r2SCAN run on Fr2KZrOF5 (I4mm) finished: energy separation ΔE to the next valence band = 0.00 eV
r2SCAN run on BaSr3Zr4O12 (Pm, monoclinic) finished: energy separation ΔE to the next valence band = 0.00 eV
r2SCAN+rVV10 run on TbOI (P4/nmm, tetragonal) finished: energy separation ΔE to the next valence band = 0.00 eV
r2SCAN+rVV10 run on PdSe6Cl2 (P21/c, monoclinic) finished: energy separation ΔE to the next valence band = 0.00 eV
r2SCAN run on AgRhF4 (C2/c, monoclinic) finished: energy separation ΔE to the next valence band = 0.15 eV
r2SCAN run on CsBC4N4 (I41/a, tetragonal) finished: energy separation ΔE to the next valence band = 0.00 eV
r2SCAN run on GeSiO4 (P3121, trigonal) finished: energy separation ΔE to the next valence band = 0.01 eV
r2SCAN run on CsNa(NO3)2 (C2/c) finished: energy separation ΔE to the next valence band = 0.00 eV
r2SCAN+rVV10 run on K3Pm2AcSe6 (C2/m, monoclinic) finished: energy separation ΔE to the next valence band = 0.00 eV
r2SCAN+rVV10 run on AgAlSiSe4 (I-4, tetragonal) finished: energy separation ΔE to the next valence band = 0.64 eV
r2SCAN run on TeO3 (tellurium trioxide) (Pna21, orthorhombic) finished: energy separation ΔE to the next valence band = 0.00 eV
r2SCAN+rVV10 run on tetragonal silver indium selenide finished: energy separation ΔE to the next valence band = 0.10 eV
r2SCAN run on CsTlTeF6 (P3) finished: energy separation ΔE to the next valence band = 1.75 eV
r2SCAN run on BaSiN2 (Cmce) finished: energy separation ΔE to the next valence band = 0.19 eV
r2SCAN+rVV10 run on PbBi4Te7 (P-3m1) finished: energy separation ΔE to the next valence band = 0.03 eV
r2SCAN+rVV10 run on LaGaPo2 (R-3m) finished: energy separation ΔE to the next valence band = 0.98 eV
r2SCAN+rVV10 run on Sr5Se4S (I4/mmm, tetragonal) finished: energy separation ΔE to the next valence band = 0.00 eV
r2SCAN+rVV10 run on CsScTeSe (R3m, rhombohedral) finished: energy separation ΔE to the next valence band = 0.00 eV
r2SCAN+rVV10 run on CsKAu4P2 (I-4m2, tetragonal) finished: energy separation ΔE to the next valence band = 0.00 eV
r2SCAN run on Na2TbScSe4 (P2/m) finished: energy separation ΔE to the next valence band = 0.00 eV
r2SCAN+rVV10 run on BaCuBr3 (P21/c, monoclinic) finished: energy separation ΔE to the next valence band = 0.00 eV
r2SCAN run on K2CaSi2O5(CO3) (P6322, hexagonal) finished: energy separation ΔE to the next valence band = 0.00 eV
r2SCAN+rVV10 run on LiAuGa2Te4 (I-4, tetragonal) finished: energy separation ΔE to the next valence band = 0.01 eV
r2SCAN run on Fr2NaTlF6 (Fm-3m, cubic) finished: energy separation ΔE to the next valence band = 0.00 eV